Within r²SCAN, Ra2Ta5O9 (P4/mmm) is found to have a shear modulus of 126 GPa and a Young's modulus of 312 GPa.